Calculated properties

| crystal | space group | method | energy relative to the P-6m2 order with 30% unlike pairs [meV/atom] |
|---|---|---|---|
| ScTaP2 | P-3m1 | PET-MAD-S 1.6 (machine-learned potential) | 35.54 |
| TaPI | P3m1 | PBE+D3(BJ) | -142.6 |